First-principles data

We ran HSE on a neutral Ge vacancy in BaAuAl2Ge in I4mm (25-atom cell, from the pure elements) (remark: doubtful: it includes the strain energy of another functional's geometry) and found that its E_form is 2.09 eV. When neutral interstitial Zn in Zn3Rb2O4 in C2/c, no. 15 (36 atoms per supercell, pure elements as reference) is calculated with MACE-MPA-0+D3(BJ) (machine-learned potential), the E_form is 2.97 eV. When neutral antisite Ge on the Se sublattice (3-fold site) in Pd4GeSe8 in I-4m2, no. 119 (26 atoms per supercell, pure elements as reference) is calculated with r2SCAN+rVV10 (remark: doubtful: it includes the strain energy of another functional's geometry), the E_form is 0.07 eV. We ran MACE-MPA-0+D3(BJ) (machine-learned potential) on a neutral vacancy on the Ag sublattice in AgRbCsSb in P21/m, no. 11 (32 atoms per supercell, pure elements as reference) and found that its E_form is 0.81 eV. We ran vdW-DF3-opt2 on a neutral vacancy on the N sublattice (site 1 of 3) in Sc6N5 in C2/m, no. 12 (33-atom supercell, Sc-rich conditions) (remark: doubtful: it includes the strain energy of another functional's geometry) and found that its E_form is 0.29 eV. We ran HSE on a neutral Si vacancy in PtGaSi in P4/nmm (24-atom cell, from the pure elements) (remark: doubtful: it includes the strain energy of another functional's geometry) and found that its E_form is 1.18 eV. When a neutral vacancy on the Hf sublattice in ZrHf3Mg3 in P63/m, no. 176 (28 atoms per supercell, pure elements as reference) is calculated with LDA (remark: doubtful: it includes the strain energy of another functional's geometry), the E_form is 1.96 eV. We ran LDA on neutral antisite Zn on the Rh sublattice in Zn5Cu2Rh in C2/m, no. 12 (32 atoms per supercell, pure elements as reference) (remark: doubtful: it includes the strain energy of another functional's geometry) and found that its E_form is 1.64 eV.